formula; case; functional; remark; initial-state contribution to the Zn 1s binding energy shift from the average over Zn atoms in the defect-free film [eV]; initial-state ΔBE(Zn 1s) vs. the same atom without the defect [eV]
amorphous ternary oxide containing gallium and zinc in a mole ratio of 1 to 5; "Zn atom (bonded to 5 O; 3.25 Å from the defect) at an O vacancy with one H 2.3 Å away (charge -1; as H on metal; the missing O was bonded to 1 Ga and 3 Zn; the metals nearest to the vacant site are Zn at 1.3 Å, Ga at 1.5 Å, Zn at 2.0 Å, Zn at 2.4 Å and Zn at 3.5 Å)"; r2SCAN; "not checked against measurements; a learned potential made the glass; metals trap two of the electrons, and in HSE06 such forms are almost never as stable as charge +1; without the cell's charged background, about 0.2 eV higher per unit of positive charge; with the core hole its sign may differ"; -0.39; 0.06